B3LYP gives CaCdO6Si2 in C2/c a calculated widest DOS gap near the Fermi level E_F of 5.716 eV and a calculated HOMO-LUMO gap of 5.716 eV.
PBEsol gives a (10-10)-oriented wurtzite AsGa surface (10.4 Å film) a calculated band gap of 0.99 eV. Measurements on bulk AsGa (phase not stated) find a band gap of 1.42 eV (crystalline material).
PET-OMat-S (machine-learned potential) predicts that neutral Ti_Al (next to 7 Al and 5 Ti) in Al3Ti in C2/m (24-atom cell, Ti-rich) has a formation energy of -0.36 eV.
r2SCAN predicts that a neutral Sc vacancy (site 3 of 3) in Sc5InN6 in P-3m1 (48-atom cell) (remark: doubtful: the moment doesn't fit the electron count, so bands are partly filled on this k-mesh) has a calculated widest DOS gap near the Fermi level E_F of 0.995 eV and a calculated HOMO-LUMO gap of 0.000 eV.
PBE gives a (11-20)-oriented AlAs2In4P3 surface in R3m (4.2 Å film) an ionization potential of 5.39 eV.
MACE-MPA-0 (machine-learned potential) gives YSiGeTaO8 in I-4m2 a Debye temperature from elastic wave velocities of 507.4 K.
PBE predicts that PtSe4Sn in Imma has a reciprocal of the direction-averaged inverse hole effective mass of 0.557 m_0.
PBE gives the (11-20) surface of GaAlP2 in R3m (3.9 Å film) a CBM depth below vacuum of 3.75 eV.